DFT results

α-cristobalite SiO2(101) surface with 4.9 single silanol groups/nm², reaction O-Ti(C5H5)(NMe2)2* + H2O → O-Ti(C5H5)(NMe2)(OH)* + HNMe2 (co-reactant's ligand exchange; following O-H* + TiCp(NMe2)3 → O-Ti(C5H5)(NMe2)2* + HNMe2; the grafted Ti is bonded to one O of the surface), 1.63 nm² cell
functional: r²SCAN+rVV10
remark: this method missed its lab check on barriers; a higher saddle may lie on the way; a lower path may exist
activation barrier (from the adsorbed state): 0.83 eV
transition-state energy (relative to the separated reactants): 0.03 eV
reverse barrier (from the adsorbed products): 0.58 eV

cyclo[C(CH2)CHCHCHCH] adsorbed on Si-terminated ZrSi2(021) (axes c < a < b)
functional: optB88-vdW//rev-vdW-DF2
remark: the same calculation in rev-vdW-DF2 missed its lab check on binding energies
harmonic free energy of adsorption at 10 Pa (200 °C): -0.91 eV
harmonic free energy of adsorption at 10 Pa (300 °C): -0.63 eV
harmonic free energy of adsorption at 10 Pa (400 °C): -0.35 eV

rutile TiO2, point defect Tc_Ti, charge 0, spin 3/2, about D2h symmetry, nucleus: Ti with 6 O at 1.92 to 1.99 Å, 3.57 Å from the atom with the most spin, mean of 4 alike
functional: DD-PBE0 on HSE06 geometries
remark: not checked against measurements
quadrupole coupling eQVzz/h of ⁴⁷Ti: -16.2 MHz

lone V ad-atom on Pd(111)
functional: transition-state theory on RPBE with PBEsol's prefactor
remark: the same calculation in r2SCAN+rVV10 missed its lab check on barriers; functionals disagree on its spin; the slab's magnetism may be an artefact
rate per path of hopping in the easiest direction (25 °C): 1.8e+10 s⁻¹
rate per path of hopping in the easiest direction (100 °C): 5.5e+10 s⁻¹
rate per path of hopping in the easiest direction (250 °C): 2e+11 s⁻¹

bare non-crystalline InGaZnO4, C atom (in C2H6N; bonded to 3 H and N; C-N 1.48 Å; one of 2 alike) of the adsorbed product of the step Hf(NMe2)3* → Hf(NMe2)2* + NMe2* (earlier: Hf(NMe2)4 dissociates at its bond to NMe2), coverage 0.86 per nm²
functional: r²SCAN on r²SCAN+rVV10 geometries
remark: one small patch, and a learned potential made the glass; the product may have lower forms
Bader charge of C (ground state): 0.31 e
Bader charge of C (with the core hole, counting its charge): -0.78 e
adsorbate's gain of Bader electrons with the core hole (which overstates the charge transfer): 0.17
range of the initial-state C 1s shifts over the like atoms (highest less lowest): 0.14 eV

CH3CH2OH(ads) → CH3CHOH(ads) + H(ads) on Mo(110) at an I precoverage of 5.3 nm⁻², 1.12 nm² cell
functional: RPBE//rev-vdW-DF2
remark: the layer rearranges into a higher form than its reference, and a lower one may exist; the barrier may be too high, as the path starts above the reactants' lowest state; the reactant is unbound in this method, so this means little
activation barrier from the adsorbed reactant: 1.45 eV

HCOOH* → HCOO* + H* step on ruthenium(10-15) carrying 1.2 preadsorbed 1,3-cyclohexadiene (chd) molecules per nm², 1.69 nm² cell, chd: 1,3-cyclohexadiene
functional: harmonic transition-state theory on optB88-vdW//rev-vdW-DF2
remark: the same calculation in rev-vdW-DF2 missed its lab check on clean surfaces' barriers; any barrier to entering the layer is left out
log10 of the reaction probability per collision from the gas (300 °C, if the layer doesn't block it): 0.0

amorphous Ga2O3, Ga atom (bonded to 4 O; 2.76 Å from the defect) at an O vacancy (charge +2; the missing O was bonded to 3 Ga; nearest metals Ga at 1.7 Å, Ga at 2.0 Å, Ga at 2.8 Å, Ga at 3.3 Å and Ga at 3.3 Å)
functional: LAK on r²SCAN geometries
remark: such values missed their lab check; a learned potential made the glass; includes a lasting rearrangement of the glass
quadrupole coupling C_Q of ⁷¹Ga: 22.6 MHz

amorphous HfO2 with 6.7 OH per nm², recoil ejection of OH from the surface, kick along the outward normal to the group OH as a whole, which has 2 O-Hf bonds to the surface and whose O lies 1.41 Å below the highest atom, 1.19 nm² cell at 0 K, one trajectory after a recoil of 8.147 eV
functional: r²SCAN molecular dynamics
remark: a learned potential made the glass
magnetic moment within the OH's atomic spheres (at 59.66 fs): 0.44 μB
magnetic moment within the OH's atomic spheres (at 71.66 fs): 0.44 μB
magnetic moment within the OH's atomic spheres (at 83.66 fs): 0.45 μB

β-phase Si3N4(0001) with 6.0 Si-H and 6.0 NH per square nanometre, etch step (*N)2(*NH)SiH + HF(g) → (*N)2(*NH)SiF + H2(g) (HF replacing H), 1.50 nm² cell
functional: r²SCAN+rVV10
Si-F distance at the transition state (a bond that the reaction forms): 2.02 Å
H-H distance at the transition state (a bond that the reaction forms): 0.93 Å
F-H distance at the transition state (a bond that the reaction breaks): 1.22 Å
Si-H distance at the transition state (a bond that the reaction breaks): 1.70 Å
lower bound on the transition state's imaginary frequency: 822 cm-1

Li-Ta co-doped wurtzite GaN with 4.17% Li and 4.17% Ta on the cation sites, stress-free, one quasi-random Ga44Li2Ta2N48 cell, single domain
functional: r²SCAN
remark: not checked against measurements
elastic constant C11: 333 GPa
elastic constant C12: 126 GPa
elastic constant C13: 94 GPa
elastic constant C33: 355 GPa
elastic constant C44: 90 GPa

pre-reactive complex in the gas-phase reaction of InCl3 with (CH3)3CNH2 forming In((CH3)3CNH)Cl2 and HCl, singlet
functional: ωB97X-D3(BJ)
In-Cl distance (bond that the reaction breaks): 2.33 Å
In-Cl Mayer bond order (bond that the reaction breaks): 0.96
H-N distance (bond that the reaction breaks): 1.02 Å
H-N Mayer bond order (bond that the reaction breaks): 0.94
In-N distance (bond that the reaction forms): 2.25 Å
In-N Mayer bond order (bond that the reaction forms): 0.44

tetragonal MoSi2 (space group I4/mmm, no. 139), freestanding 2.94 nm thick membrane with (110) surface orientation, made, 13 atomic layers, with 5.6 N atoms/nm² adsorbed in an ordered layer on the top face, 300 K, current along [1-1-1]
functional: r²SCAN
remark: not checked against measurements
ballistic conductance per width: 6.71 G₀/nm
ballistic conductance per cross-sectional area: 0.177 ×10¹⁵ S/m²
ratio to the bulk's ballistic conductance per area: 1.31
ratio to the bulk's conductivity (at the same constant relaxation time): 0.875
ratio to the clean film's ballistic conductance (along the same crystal direction): 0.831

polar Pca2_1 Hf0.5Zr0.5O2(001) slab between the (110) faces of two molybdenum electrodes shorted together, 8 cation planes thick, ordered alloy, bcc Mo strained to fit the film, single domain, polarization counted from cubic fluorite, with In in place of all the outermost cations and 1/2 O removed for each outermost cation at its top interface, at the bottom electrode
functional: r²SCAN+rVV10
remark: this method missed its lab check; an interface reacted; includes any change in the interface's bonding
change in the electron barrier on polarization switching (pointing away from the electrode minus toward it): 0.30 eV
effective screening length: 0.032 Å

non-crystalline In-Zn oxide of metal composition In:Zn = 2:1, O atom (bonded to 3 In; to 4 In without the defect; 2.74 Å from the defect) at an O vacancy (charge 0; the missing O was bonded to 3 In; nearest metals In at 1.3 Å, In at 1.7 Å, In at 3.4 Å, Zn at 3.5 Å and In at 3.5 Å)
functional: HSE06 on r²SCAN geometries
remark: such values missed their lab check; a learned potential made the glass; the structure isn't a minimum in HSE06; it may ionize in a larger cell; includes a lasting rearrangement of the glass
quadrupole coupling C_Q of ¹⁷O: 5.15 MHz

SnS-type monolayer of PbSnTe2 (Sn and Te above, Pb and Te below), second-lowest form kept from a search in a 2×2 cell, on the polar form's lattice, space group Cmm2
functional: r²SCAN+rVV10
remark: not checked against measurements; only roughly relaxed, and may have returned to the polar or another known form
energy relative to the polar form: 6.00 meV per 4-atom cell
magnitude of the electrostatic potential step across it: 0.35 V
thickness between its outer atomic planes: 3.15 Å

amorphous InGaZnO_x (In/Ga/Zn molar ratio 5/1/3), In atom (neighbours O at 2.14, 2.21, 2.21, 2.22, 2.22 and 2.46 Å; nearest metal Zn at 3.05 Å), defect-free, quenched sample 5
functional: r²SCAN ΔSCF
remark: not checked against measurements; a learned potential made the glass
core-level In 3d binding-energy shift (relative to its element's mean in the defect-free film): 0.13 eV

bare Cu2O(111), surface Cu atom (bonded to O, and to O of the adsorbate; 0.6 Å below the adsorbate-free surface's top heavy atom) beside intact adsorbed acetylacetone (enol), coverage 0.81 per nm²
functional: HSE06 ΔSCF on r²SCAN+rVV10 geometries
remark: its lab check passed, but had no case like this; another termination may be more stable; the surface is metastable, as it has a lower form; includes a rearrangement of the slab; its calibration, in a metal, may not carry over; less sure for a transition metal in a compound
core-level Cu 2p3/2 binding energy (from the vacuum level of the adsorbate-free surface, calibrated to one measured line): 937.74 eV

non-crystalline In-Zn oxide of metal composition In:Zn = 1:3, O atom (bonded to 2 In and 2 Zn; to 1 In and 3 Zn without the defect; 3.61 Å from the defect) at interstitial H (charge +1; as a hydroxyl; nearest metals Zn at 2.4 Å, Zn at 2.4 Å, Zn at 2.5 Å, Zn at 2.5 Å and In at 3.0 Å)
functional: HSE06 on r²SCAN geometries
remark: such values missed their lab check; a learned potential made the glass; includes a lasting rearrangement of the glass
quadrupole coupling C_Q of ¹⁷O: 4.98 MHz

Ge–Si bond cleavage in Ge(SiH3)2(OH)-SiH3 (a cluster model of SiGe) by NH2O⁻ in aqueous solution, 3 further explicit waters, etchant at 1 mol/L, associative path
functional: ωB97M-V/C-PCM//B3LYP-D4
remark: this method missed its lab check; the change with temperature is unreliable; ωB97M-V's barriers for Ge and SiGe are far above those from measured etch rates
log10 of the Eyring rate per bond in s⁻¹ (80 °C, 1 mol/L of etchant): 0.1

rock-salt Al0.75Sc0.25N co-doped with 2.08 at.% Zn and 2.08 at.% Zr (cation basis), stress-free, one quasi-random Al34Sc12ZrZnN48 cell
functional: GGA-PBEsol
remark: the same calculation in r2SCAN+rVV10 missed its lab check
energy relative to the wurtzite phase: 83.2 meV per formula unit

bare, unpassivated (0001) surface of the α polymorph of Al2O3, B atom (bonded to 3 C, and to O of the surface) of intact adsorbed BMe3, coverage 0.73 per nm²
functional: PBEsol ΔSCF on r²SCAN+rVV10 geometries
remark: not checked against measurements
core-level B 1s binding-energy shift (relative to B bonded to 3 C in gaseous BMe3): -0.84 eV

monoclinic ZrO2, V_O–Ge_Zr pair, charge -1, spin 1/2, on the O site with 3 Zr at a mean 2.09 Å, about C1 symmetry, nucleus: O with 1 Ge at 1.88 Å and 2 Zr at 2.05 to 2.16 Å, 1.88 Å from the atom with the most spin
functional: r²SCAN on HSE06 geometries
remark: in a test radical the isotropic part was over 25% off the all-electron value
isotropic ¹⁷O hyperfine coupling a: -21.0 MHz
axial ¹⁷O hyperfine coupling b (A∥ = a + 2b): -5.71 MHz

polar orthorhombic (Pca21) ZrO2 with Er on 6.25% of the cation sites and compensating vacancies on 1.56% of the O sites, (111) film at -2% biaxial strain, one quasi-random Zr30Er2O63 cell, uniform polarization reversal with oxygen crossing the cation planes, through Pbcm
functional: GGA-PBEsol
remark: not checked against measurements
switching barrier: 124.4 meV per formula unit
energy of the reversed state relative to the start, with the dopants left in place: 7.2 meV per formula unit
spontaneous polarization (half the charge switched along c): 65.8 μC/cm²

the gas-phase dissociative ionization e⁻ + Nb(O)HEt2 → Nb(O)Et2⁺ + H + 2 e⁻
functional: PBE0-D3(BJ)//ωB97X-D3(BJ)
remark: not checked against measurements
thermochemical threshold energy at 0 K: 9.30 eV

4H-SiC, S_C–P_Si pair, in its lowest form at each charge
functional: HSE06
remark: the pair may not be bound; not checked against measurements
lowest principal value of the elastic dipole (positive if it expands the crystal) (charge +3, Fermi level at the valence band top): 2.0 eV
middle principal value of the elastic dipole (positive if it expands the crystal) (charge +3, Fermi level at the valence band top): 15.0 eV
highest principal value of the elastic dipole (positive if it expands the crystal) (charge +3, Fermi level at the valence band top): 16.4 eV

aqueous cleavage of the Ti-N bond of Ti(OOH)(OH)2-NHTi(OH)3 (a cluster model of titanium nitride in peroxide) by H3PO4, 3 further explicit waters, etchant at 1 mol/L, a path on which the metal first binds the new group
functional: ωB97M-V/SMD//B3LYP-D4
remark: this method missed its lab check; the metal has fewer neighbors than in many solids, so may react far more easily than its film; the metal may hold too few waters; ωB97M-V's barriers on metals are below measured ones; forms with a further bridge, which can be much lower, were left out
gas-phase electronic part of the Gibbs energy barrier at 25 °C: 68.0 kJ/mol
continuum solvation part of the Gibbs energy barrier at 25 °C: -29.2 kJ/mol
zero-point part of the Gibbs energy barrier at 25 °C: -6.3 kJ/mol
thermal enthalpy part of the Gibbs energy barrier at 25 °C: -0.3 kJ/mol
entropic (-TΔS) part of the Gibbs energy barrier at 25 °C: -1.0 kJ/mol

Al vacancy near the interface of SiO2 on the polar faces of Al0.25Ga0.75N, 0.6 Å into the Al0.25Ga0.75N from interface 1, the metal face, (0001), of Al0.25Ga0.75N against SiO2, at a site bonded to 3 N + 1 O
functional: r²SCAN
remark: one site in one model; a metastable level in HSE06; includes a wider rearrangement of the stack; the same calculation in HSE06 missed its lab check
transition level above valence band of Al0.25Ga0.75N (+2/+1): 1.14 eV

reaction Ni(CH2CHCH2)(Cp)* → Ni(cyclo[CCHCHCHCH])(CH2CHCH2)* + H* on Al/Ni-terminated NiAl(110) precovered with 5.3 CH3 per nm², 0.94 nm² cell
functional: RPBE//rev-vdW-DF2
remark: the reactant is unbound in this method, so this means little
activation barrier from the adsorbed reactant: 1.50 eV

gaseous Zr(SH), name: (sulfanyl)zirconium
functional: PBE0-D3(BJ)//ωB97X-D3(BJ)
remark: not checked against measurements; a ground state's spin is unsure; the neutral has a lower form; this method's vertical and adiabatic electronic energies are in an impossible order, so at least one is poor
adiabatic electron affinity (the anion is rearranged): 2.51 eV

hydroxylated bixbyite In2O3(111), with 3.4 bridging OH per nm², reaction O-ZnMe* + H2O → O-Zn(OH)* + CH4 (co-reactant's ligand exchange; following O-H* + ZnMe2 → O-ZnMe* + CH4; the grafted Zn is bonded to one O and one OH of the surface), 1.78 nm² cell
functional: transition-state theory on RPBE//r²SCAN+rVV10
remark: r2SCAN+rVV10 missed its lab check on barriers
log10 of the rate constant of crossing the barrier in s⁻¹ (from the adsorbed state, 400 °C): 1.1

Rh (space group Fm-3m), Ti-C pair (Ti on Rh's site and interstitial C), 108-site supercell, 3.36 Å apart, sharing 3 host neighbours, C beside 6 Rh
functional: r²SCAN
shortest C-Rh distance: 2.00 Å